First-principles data

Pb₂TiSnO₆ (Amm2), +1.2% shear strain between [010] and [001] by GGA-PBEsol (remark: doubtful: the cells may differ in a second way, such as a distortion that only some of them made, so their differences needn't come from the stated change) → hole mass (harmonic mean over directions) 0.789 m_e, energy relative to the unstrained cell -0.105 meV/atom, shear stress 0.404 GPa
Si₂N₂O (Cmc2₁), -1% biaxial strain in the (010) plane by PET-OMat-S (machine-learned potential) → lowest optical phonon at the zone centre (negative if imaginary) 182.1 cm⁻¹
SrAl₂PbO₆ (P4/mmm) by SevenNet-l3i5 (machine-learned potential) → elastic constant C44 64.90 GPa, Poisson's ratio (Hill average) 0.342, longitudinal speed of sound in a polycrystal 5.995 km/s, transverse speed of sound in a polycrystal 2.938 km/s, elastic Debye temperature 438.7 K
ordered VSe₀.₅S₀.₅ (P6̄m2) by PET-OMat-S (machine-learned potential) → elastic constant C44 135.3 GPa, Poisson's ratio (Hill average) 0.180, longitudinal speed of sound in a polycrystal 6.000 km/s, transverse speed of sound in a polycrystal 3.749 km/s, elastic Debye temperature 504.2 K
MoReS₃Se (Pmm2), +2.4% shear strain between [001] and [100] by PBE+D3(BJ) → density of states within about 0.4 eV of the Fermi level 0.430 states/eV per atom, energy relative to the unstrained cell 2.475 meV/atom, shear stress 1.863 GPa
ordered Nb₀.₅Ta₀.₅C (R3̄m) by GGA-PBEsol → volume 11.0 Å³/atom
ordered In₀.₆₂₅Sc₀.₃₇₅N (Cmm2), -0.75% biaxial strain in the (010) plane by GGA-PBEsol → calculated smallest direct gap 0.907 eV
ordered Sn₀.₂Si₀.₈C (Imm2), +0.5% biaxial strain in the (001) plane by GGA-PBEsol (remark: without LO-TO splitting) → highest zone-center phonon 855 cm-1
Y₃Al₂ (P4₂/mnm), +2.4% uniaxial strain along [001], other dimensions held by GGA-PBE → density of states within about 0.4 eV of the Fermi level 1.196 states/eV per atom, energy relative to the unstrained cell 3.768 meV/atom, uniaxial stress, positive in tension 1.926 GPa
TiCo (Pm3̄m) by r²SCAN (remark: without LO-TO splitting) → highest zone-center phonon 244 cm-1
Sr₂TaSnO₆ (P4/mmm), at 2.5 GPa by GGA-PBE (remark: doubtful: the k-mesh, or the interpolation on it, may be too coarse) → lattice constant a 4.095 Å, lattice constant c 8.270 Å, density 6.838 g/cm³, mean distance to the nearest neighbour 2.195 Å, shortest distance from Ta to its first shell of neighbours 1.983 Å, longest distance from Ta to its first shell of neighbours 2.047 Å
Zr₂Rh₄AlAs (R3̄m) by PET-OMAD-S (machine-learned potential) → volume 15.5 Å³/atom